| Formula | Symmetry | Theory | Remark | Calculated band gap [eV] |
|---|---|---|---|---|
| NbInF3 | Pm-3m | DFT (r2SCAN) | doubtful: a missing or small moment may come from starting with too little spin, or none | 0.00 |